Formula  Space group  System  Method  Result
Mo$_{6}$PtAl  No. 115  neutral interstitial O atom (O$_{\mathrm{i}}$), 32-atom supercell  mBEEF  N(E) within ~0.4 eV of E$_{F}$ 0.637 states/eV per atom
Co$_{8}$Cu(001) surface  No. 139  3.5 Å slab  r²SCAN  surface energy per unit area 2.37 J/m²